Calculated properties

Within r²SCAN, orthorhombic YPd<sub>4</sub>AuHg(010) surface (space group Cmmm, No. 65) is found to have a surface energy per unit area of 0.50 J m-2.
Within r²SCAN, orthorhombic KNaSnS<sub>3</sub>(011) surface (space group Pnma, No. 62) is found to have a surface energy per unit area of 0.33 J m-2.